DFT results

DFT (r2SCAN) run on A15 Mo₃Ge, Co_Mo, 1 in every 24 substituted finished: length of lattice vector a = 4.923 angstrom, average distance from the dopant site to its 14 nearest neighbors = 2.843 angstrom, ΔV/V (per-atom volumes) = -0.666 %
MS-PBEl run on Pd₆Pt₂V (100) (Fmmm), t_film = 7.7 Å finished: mean density of states in a window of roughly ±0.2 eV centred on EF = 1.067 states/eV per atom
DFT (PBEsol) run on PbInHf₆ (P6̄m2) finished: volume = 21.2 Å³ per atom
DFT (r2SCAN) run on Pb₇S₅Se₂ (P1̄), neutral V_Se, 28-atom simulation cell finished: mean outward relaxation of the nearest neighbours around the defect = -0.108 angstrom, largest atomic shift in the host crystal = 0.129 angstrom
PET-OMAD-S (machine-learned potential) run on Ti₃ScAsP (Amm2) finished: bulk modulus B = 125 GPa
DFT (r2SCAN) run on Zn₅STe₄ (Cm), Ga_Zn (next to 4 Te), 1 in every 25 substituted (remark: doubtful) finished: ΔE_sub = 1.42 eV
hybrid DFT (HSE06) run on GaGe₂Bi (I4̄2d), Al_Ge, 1 in every 16 substituted finished: ΔE_sub = 0.32 eV
MVS run on VIrRh2 (P4/mmm), neutral V vacancy, 32-atom cell finished: mean density of states in a window of roughly ±0.4 eV centred on EF = 0.770 states/eV per atom
DFT (r2SCAN) run on HgCu₂GeS₃Te (Cm) finished: ΔEf = -0.31 eV atom⁻¹
DFT (r2SCAN) run on palmierite-type strontium orthovanadate, Nb_Sr (10-fold site), 1 in every 6 substituted finished: ΔE_sub = 5.80 eV
mBEEF run on Pb₄SeTe₃ (Pmmm), Ga_Pb (site 2 of 3), 1 in every 16 substituted (remark: doubtful: it includes the strain energy of another functional's geometry) finished: ΔE_sub = 1.00 eV
DFT (PBEsol) run on Ni₃Fe₄ (P1̄) finished: mean density of states in a window of roughly ±0.4 eV centred on EF = 1.014 states/eV per atom, spin polarisation of the electronic states near the Fermi level = -18.36 %, highest spin moment of any atom = 2.518 μ_B
DFT (r2SCAN) run on Ba4CaF10 (I4/m) (remark: doubtful) finished: mh* (harmonic average over directions) = 3.895 m_e
MACE-MPA-0 (machine-learned potential) run on AlPd₇ (Fm3̄m), neutral Pd_Al, 32-atom host supercell, Al-rich regime finished: defect formation enthalpy ΔHf = 2.77 eV
AM05 run on Mn2CoAl (F-43m), Sb substituting for Al, 1 in 8 (remark: doubtful: the moment doesn't fit the electron count, so bands are partly filled on this k-mesh) finished: total magnetization of the cell = 55.85 μ_B, highest spin moment of any atom = 3.173 μ_B
DFT (PBEsol) run on VCr8 (I4/mmm) (remark: without LO-TO splitting) finished: highest phonon wavenumber at q = 0 (without LO–TO splitting) = 371 cm-1
rVV10 run on CaH2O2 (P-3m1), neutral Ca interstitial, 45-atom cell, from the pure elements finished: defect formation enthalpy ΔHf = 2.04 eV
DFT (r2SCAN) run on MoYAs₃ (P2₁/m) finished: ρ_calc = 4.523 g cm⁻³, mean NN distance = 2.495 angstrom, length of lattice vector a = 7.380 angstrom, cell length b = 4.240 angstrom, cell length c = 10.19 angstrom, conventional-cell β = 109.3 deg
DFT (r2SCAN) run on Ga₂Al₆As₆BiSb (Cm) finished: ΔEf = -0.41 eV atom⁻¹
DFT (PBEsol) run on PoSe3 (Im-3m), (001) surface, 14.7 Å film finished: mean density of states in a window of roughly ±0.2 eV centred on EF = 0.611 states/eV per atom
AM05 run on AlSc₂Y₃PN₅ (P1), well-separated dopants finished: theoretical max. energy gap near EF = 0.540 eV, theoretical energy of the lowest unoccupied state relative to the highest occupied state = 0.540 eV
DFT (r2SCAN) run on Zn₂PdHf (110) (F4̄3m), t_film = 6.7 Å finished: γ_surf = 1.58 J/m^2
HISS run on Cu₆ScSi₂ (P4/mmm), Hf_Sc, 1 in every 4 substituted finished: mean density of states in a window of roughly ±0.4 eV centred on EF = 0.254 states/eV per atom
PET-MAD-S 1.6 (machine-learned potential) run on Mo₂NbTi (Fm3̄m) finished: shear modulus (VRH average) = 39.22 GPa, Young's modulus E in the Hill approximation = 108.1 GPa, single-crystal elastic constant C11 = 213.4 GPa, single-crystal elastic constant C12 = 116.2 GPa, single-crystal elastic constant C44 = 33.96 GPa, Poisson's ratio (Voigt–Reuss–Hill average) = 0.379
DFT (r2SCAN) run on AlInAsSb (100) (Pmn2₁), t_film = 6.5 Å finished: IP = 5.38 eV
DFT (r2SCAN) run on Ag₂AuPt (112̄0) (P6̄m2), t_film = 5.6 Å finished: mean density of states in a window of roughly ±0.2 eV centred on EF = 0.476 states/eV per atom
HSEsol run on Y3Bi2S (P-3m1), (11-20) surface, 8.4 Å film finished: mean density of states in a window of roughly ±0.2 eV centred on EF = 0.303 states/eV per atom
hybrid DFT (HSE06) run on YSc2Ni3 (P4/mmm), (110) surface, 9.0 Å film finished: vacuum work function = 3.29 eV
DFT (r2SCAN) run on SnIrSr₅N₂ (P4/mmm), neutral V_N, 36-atom cell, chemical potentials of the pure elements (remark: not the ground state) finished: defect formation enthalpy ΔHf = 2.51 eV
hybrid DFT (HSE06) run on Sc₅As₄Se (I4/m), neutral V_Sc (next to 4 As and 2 Se), 30-atom simulation cell finished: mean density of states in a window of roughly ±0.4 eV centred on EF = 0.085 states/eV per atom
rSCAN run on Ga3P2As (P3m1), neutral As-on-Ga antisite (site 4 of 6), 48-atom cell, from the pure elements (remark: doubtful: it includes the strain energy of another functional's geometry) finished: defect formation enthalpy ΔHf = 2.56 eV
HSEsol+SOC run on SnIn₂Rh₂, (10-10) film, around 8 Å in thickness, indices relative to the ordered structure's axes finished: vacuum work function = 4.57 eV